{"compound": "Mg2MoO4(SeO3)", "space_group": "P21", "method": "r2SCAN", "rms displacement of Se along the a axis at 298 K [Å]": 0.089, "rms displacement of Se along the b axis at 298 K [Å]": 0.091, "rms displacement of Se along c at 298 K [Å]": 0.083, "rms displacement of O along the a axis at 298 K [Å]": 0.112, "rms displacement of O along the b axis at 298 K [Å]": 0.125, "rms displacement of O along c at 298 K [Å]": 0.107}
{"compound": "rhombohedral ZnHgSeS", "space_group": "R3m", "method": "r²SCAN+rVV10", "rms displacement of Hg along c at 298 K [Å]": 0.189, "Hg RMS displacement ⊥ c at 298 K [Å]": 0.187, "rms displacement of Zn along c at 298 K [Å]": 0.137, "Zn RMS displacement ⊥ c at 298 K [Å]": 0.132, "rms displacement of Se along c at 298 K [Å]": 0.141, "Se RMS displacement ⊥ c at 298 K [Å]": 0.110}
{"compound": "orthorhombic ZnCu2SiSe2S2", "space_group": "Fmm2", "method": "r2SCAN", "rms displacement of Si along the a axis at 298 K [Å]": 0.085, "rms displacement of Si along the b axis at 298 K [Å]": 0.084, "rms displacement of Si along c at 298 K [Å]": 0.083, "rms displacement of Se along the a axis at 298 K [Å]": 0.097, "rms displacement of Se along the b axis at 298 K [Å]": 0.087, "rms displacement of Se along c at 298 K [Å]": 0.088}
{"compound": "ζ′-SnAu5", "method": "r2SCAN", "rms displacement of Au along c at 298 K [Å]": 0.124, "Au RMS displacement ⊥ c at 298 K [Å]": 0.135, "rms displacement of Sn along c at 298 K [Å]": 0.119, "Sn RMS displacement ⊥ c at 298 K [Å]": 0.117}
{"compound": "rhombohedral RuBi2AgO6", "space_group": "R3", "method": "r2SCAN", "rms displacement of O along c at 298 K [Å]": 0.114, "O RMS displacement ⊥ c at 298 K [Å]": 0.109}
{"compound": "trigonal CrBaAsO6", "space_group": "P312", "method": "r²SCAN+U", "rms displacement of Ba along c at 298 K [Å]": 0.078, "Ba RMS displacement ⊥ c at 298 K [Å]": 0.102, "rms displacement of Cr along c at 298 K [Å]": 0.086, "Cr RMS displacement ⊥ c at 298 K [Å]": 0.065, "rms displacement of As along c at 298 K [Å]": 0.085, "As RMS displacement ⊥ c at 298 K [Å]": 0.065}
{"compound": "monoclinic SnMnCu2Te3S", "space_group": "Cm", "method": "r²SCAN+rVV10", "rms displacement of S along the a axis at 298 K [Å]": 0.110, "rms displacement of S along the b axis at 298 K [Å]": 0.116, "rms displacement of S along c at 298 K [Å]": 0.109}
{"compound": "monoclinic Be2Ge2As3P", "space_group": "C2", "method": "r2SCAN", "rms displacement of As along the a axis at 298 K [Å]": 0.075, "rms displacement of As along the b axis at 298 K [Å]": 0.076, "rms displacement of As along c at 298 K [Å]": 0.076, "rms displacement of P along the a axis at 298 K [Å]": 0.076, "rms displacement of P along the b axis at 298 K [Å]": 0.076, "rms displacement of P along c at 298 K [Å]": 0.076}